Calculated properties

Hf₂IrPtSi₂ (No. 26), Si_{Ir}×, 24-atom cell by DFT (r2SCAN) (remark: doubtful: the result may have an error that comes from the set-up or the analysis) => mean outward relaxation of the nearest neighbours around the defect 0.030 Å
Al12As9SbP2 (Pm) by DFT (PBE) => density ρ 3.476 g/cc, average nearest-neighbor distance ⟨dNN⟩ 2.453 Å, a 7.014 Å, b-axis lattice constant 8.112 Å, c lattice constant 9.922 Å, interaxial angle β in the conventional cell 90.07 °
Cs₂Au₂I₃Br₃ (No. 42) by DFT (r2SCAN) (remark: doubtful: it includes the strain energy of another functional's geometry) => formation energy referenced to the I4/mmm phases of CsAuBr₃ and CsAuI₃ -0.091 meV/atom
WAl₄ (No. 87) by DFT (PBE) => N(E) within ~0.4 eV of EF 0.459 states/eV per atom
manganite (HMnO₂), Zn_{Mn}, 25% Zn by hybrid DFT (HSE06) (remark: not the ground state) => theoretical electronic gap between occupied and empty levels 0.323 eV, net spin magnetic moment per cell 11 μ_B, maximum local spin moment 3.878 μ_B
Ge5SiN8 (Pm) by LAK => theoretical largest energy gap near the Fermi level 3.432 eV, theoretical electronic gap between occupied and empty levels 3.432 eV
CuSnO2 (P4mm), sheet, 4 layers by PBE+D3(BJ) (remark: doubtful) => cleavage energy Ecl 0.4 J m⁻²
WMo3Se6Te2 (Pm) by PBE+D3(BJ) => a 5.759 Å, b-axis lattice constant 3.332 Å, c lattice constant 13.09 Å, density ρ 7.934 g/cc, average nearest-neighbor distance ⟨dNN⟩ 2.562 Å, interaxial angle β in the conventional cell 90.03 °
MgCdZn₂O₄(010) surface (No. 38), 11.8 Å film by r²SCAN+rVV10 (remark: doubtful: it includes the strain energy of another functional's geometry) => γ_surf 2.7 J m⁻²
Al₂SeS (No. 187), P_{Se}, 25% P by PBE+D3(BJ) => a 3.669 Å, c lattice constant 15.53 Å, average nearest-neighbor distance at the 3-coordinate dopant site 2.253 Å, relative change in mean atomic volume -1.117 %
Ti₃MoSi₂C₆(100) surface (No. 5), 14.5 Å film by r²SCAN+D3(BJ)-ATM => γ_surf 1.7 J m⁻²
tetradymite-type Sb₂SeTe₂, 2D sheet, 3 layers by r²SCAN+D4 => CBM depth below vacuum 4.3 eV
HfO2 (Pca21), (100) surface, 5.2 Å film by DFT (PBE) (remark: doubtful: it includes the strain energy of another functional's geometry) => γ_surf 1.2 J m⁻²
TaAs2 (C2/m), (110) surface, 9.5 Å film by DFT (PBEsol) (remark: doubtful: it includes the strain energy of another functional's geometry) => γ_surf 1.6 J m⁻²
VHfS₄ (No. 10), 2D sheet, 2 layers by hybrid DFT (HSE06) => magnetic moment per atom 0.2 Bohr magnetons per atom
Pb₂STe(11-20) surface (No. 166), 8.9 Å film by DFT (PBE) => ionization potential 4.8 eV